- interstitial H near the interfaces of SiO2 on 4H-SiC(0001) and (000-1), 7.0 Å into the 4H-SiC from interface 2, the C face, (000-1), of 4H-SiC against SiO2, bonded to 1 C + 1 Si at charge +1, bonded to 4 Si at charge -1: HSE (remark: one site in one model; this method missed its lab check) effective electron correlation energy, U_eff, of the defect in charge state 0 -1.39 eV
- interstitial O in amorphous In-Ga-O with an In/Ga atomic ratio of 3/1, at a site where it rests at charge 0 as a peroxide ion, with O bonded to In at 2.12 Å, In at 2.13 Å, In at 2.63 Å, and O bonded to In at 2.16 Å, In at 2.41 Å, In at 2.54 Å: DD-PBE0 (remark: a learned potential made the glass; not checked against measurements, and a related check on crystals missed; a single hole may be bound too weakly; one site in one model) correlation energy U -0.96 eV
- single N-for-O substitution in an amorphous oxide with cation composition In:Ga:Zn = 10:1:1, at the position of a host O atom formerly bound to In (2.01 Å), In (2.12 Å) and In (2.14 Å): HSE (remark: a learned potential made the glass; not checked against measurements, and a related check on crystals missed; a single hole may be bound too weakly; one site in one model) correlation energy U 0.19 eV
- interstitial O in amorphous In-Ga-Zn oxide (In:Ga:Zn = 4:2:3), at a site where it rests at charge 0 as a peroxide ion, with O bonded to In at 2.12 Å, In at 2.20 Å, In at 2.55 Å, and O bonded to Zn at 1.94 Å, In at 2.18 Å, Ga at 2.23 Å: HISS (remark: a learned potential made the glass; not checked against measurements, and a related check on crystals missed; a single hole may be bound too weakly; one site in one model; includes a lasting rearrangement of the glass) correlation energy U -1.11 eV
- peroxide O-O bond arising from self-trapping of holes (net charge +2) in low-density InGaZnO4 glass (ρ = 4.75 g·cm⁻³), on atoms up to a few Å from a valence-band-edge O atom initially bound to Zn at 1.91 and 1.98 Å and to In at 2.06 Å: HISS (remark: a learned potential made the glass; not checked against measurements, and a related check on crystals missed; a single hole may be bound too weakly; one site in one model) correlation energy U 0.28 eV
- an O vacancy near the interface of Si2N2O on Si(001), 2.8 Å into the amorphous Si2N2O from interface 2, at a site bonded to 2 Si: HISS (remark: one site in one model; the same calculation in HSE06 missed its lab check) effective electron correlation energy, U_eff, of the defect in charge state +1 -0.49 eV
- an interstitial O2 molecule in amorphous In-Zn oxide (In:Zn = 1:1), at a site beside a void where it rests at charge 0 as a triplet O2 molecule, with O bonded to no metal, and O bonded to no metal: HISS (remark: a learned potential made the glass; not checked against measurements, and a related check on crystals missed; one site in one model) correlation energy U -0.37 eV
- interstitial O2 molecule in a-GaZnO with Ga:Zn = 1:5, site next to a void, relaxing at q = 0 to triplet O2 with one O–Zn bond of 2.46 Å and no metal bond on the other O: r²SCAN (remark: a learned potential made the glass; not checked against measurements, and a related check on crystals missed; one site in one model; includes a lasting rearrangement of the glass) correlation energy U 0.45 eV